{"formula": "K3Ca2PaS6", "sg": "C2/m", "xc": "HSE06", "computed band gap [eV]": 3.56}
{"formula": "Li2SrSbH", "sg": "Cmcm", "xc": "HSE06", "computed band gap [eV]": 1.60}
{"formula": "C10H12I8N2Te", "sg": "#15", "xc": "r²SCAN+rVV10", "computed band gap [eV]": 1.23}
{"formula": "Ga2GeS4", "sg": "Cccm", "xc": "HSE06", "computed band gap [eV]": 2.78}
{"formula": "C18H10Cl4N2", "sg": "#2", "xc": "HSE06", "computed band gap [eV]": 3.68}
{"formula": "Mn11Si5", "sg": "#221", "xc": "r2SCAN", "computed band gap [eV]": 0.00}
{"formula": "ZnNiCoF6", "sg": "P-31c", "xc": "HSE06", "computed band gap [eV]": 4.93}
{"formula": "Sc6NS2", "sg": "#14", "xc": "HSE06", "computed band gap [eV]": 0.00}
{"formula": "U2Co2In", "sg": "#127", "xc": "r2SCAN", "computed band gap [eV]": 0.00}
{"formula": "Ba3BiTe", "sg": "#11", "xc": "HSE06", "computed band gap [eV]": 0.00}
{"formula": "Rb3Pr2TbS6", "sg": "#12", "xc": "r²SCAN+rVV10", "remark": "4f levels left out", "computed band gap [eV]": 2.54}
{"formula": "double perovskite Gd2MgIrO6", "xc": "r2SCAN", "computed band gap [eV]": 0.09}
{"formula": "Sr(AsF3)(AsF6)2", "sg": "#19", "xc": "HSE06", "computed band gap [eV]": 7.33}
{"formula": "Ba2AlUO6", "sg": "#225", "xc": "HSE06", "computed band gap [eV]": 4.18}
{"formula": "C4H14O6P2Sn", "sg": "#14", "xc": "HSE06", "computed band gap [eV]": 7.10}
{"formula": "Ba2Cu2RhO6", "sg": "#166", "xc": "r2SCAN", "computed band gap [eV]": 0.00}